First-principles data

## Hf3NbAl2C2 (P3m1), Pb substituting for Al (next to 6 Al, 3 Hf and 3 Nb), 1 in 8
hybrid DFT (HSE06) results
density of states within about 0.4 eV of the Fermi energy: 0.231 states/eV per atom

## Y8PSe4S3 (R-3m)
HSEsol results
density of states within about 0.4 eV of the Fermi energy: 0.324 states/eV per atom

## Pd2CuIn(100) slab (I4/mmm), 10.1 Å film
r2SCAN+SOC results
remark: doubtful
work function Φ: 4.48 eV

## La4RhPd (P4/mcc), (101) surface, 7.1 Å film
SevenNet-l3i5 (machine-learned potential) results
surface energy σ: 0.35 J m⁻²

## LaBiO2Te (P21/m)
DFT (r2SCAN) results
E_f: -2.12 eV per atom

## InNH5OF4 (P-1), neutral H vacancy (site 3 of 5), 24-atom cell, from the pure elements
DFT (PBEsol) results
formation energy E_f: 3.08 eV

## HfZrMo, (100) film, about 8 Å thick, with Ti for the outermost Zr
DFT (LDA) results
density of states within about 0.2 eV of the Fermi energy: 1.357 states/eV per atom

## CsAgTeS3 (P21/c), Sb at the S position (site 3 of 3), 1 in 12
PBEsol+D3(BJ) results
remark: doubtful
net magnetic moment of the simulation cell (spin only): 0.333 μ_B
maximum site-projected spin moment: 0.160 μ_B

## plutonium disilicide (P6/mmm), neutral Si vacancy, 36-atom cell
DFT (PBEsol) results
remark: not the ground state
average outward breathing displacement of the defect's nearest neighbours: -0.587 Å
largest displacement magnitude among host-lattice atoms: 0.587 Å

## HfZr3S7Se (P3m1), neutral Zr vacancy (site 1 of 3), 36-atom cell
PBE0-1/3 results
computed maximum gap around the Fermi energy: 2.503 eV
computed HOMO-LUMO energy gap ΔEHL: 2.503 eV

## Mn2SiGe3 (Amm2)
DFT (PBEsol) results
remark: not the ground state
E_f: -0.09 eV per atom

## ScNbRuRh (F-43m), (110) surface, 11.2 Å film
r2SCAN-L results
remark: doubtful: it includes the strain energy of another functional's geometry
surface energy σ: 1.67 J m⁻²

## Sn2Se3 (Pnma)
DFT (PBEsol) results
lowest optical phonon frequency at Γ (imaginary shown as negative): 22.82 cm⁻¹

## La2WMoC3(010) slab (Cm), 6.8 Å film
DFT (PBEsol) results
surface energy σ: 1.83 J m⁻²

## Cs2Rh2NiS4, thin film exposing the (110) face, about 8 Å thick (on the ordered crystal's own axes), with Se for the outermost S
BEEF-vdW results
density of states within about 0.2 eV of the Fermi energy: 0.890 states/eV per atom
spin polarization near EF: 2.18 %
maximum site-projected spin moment: 0.499 μ_B

## Ru2NiCu (P4/mmm)
DFT (r2SCAN) results
V/N: 12.4 Å³/atom